| Compound | Symmetry | Functional | Result |
|---|---|---|---|
| Ti8In2Sb | C2/m | r²SCAN | states at Fermi level with spin-orbit coupling 0.50 per eV per atom |
| Eu2RhIrSn4 | Amm2, orthorhombic | r²SCAN | formation energy -0.69 eV per atom |
| Rh2Al | Cmcm, orthorhombic | r²SCAN | bulk modulus 226 GPa |
| Mo9NiSi6 | I-42m, tetragonal | r²SCAN | width of hyperbolic range 0.00 eV; mean interband ε2 from 800 to 2500 nm 61 |